crystal	case	theory	remark	nuclear quadrupole coupling constant C_Q of ⁶⁷Zn [MHz]	quadrupolar asymmetry
amorphous InGaZnO$_{4}$	Zn atom (bonded to 5 O; 3.80 Å from the defect) at an O vacancy (charge 0; the missing O was bonded to 1 In, 1 Ga and 1 Zn; nearest metals In at 1.6 Å, Ga at 1.6 Å, Zn at 2.7 Å, Zn at 3.1 Å and Ga at 3.4 Å)	r²SCAN	such values missed their lab check; a learned potential made the glass	11.8	0.77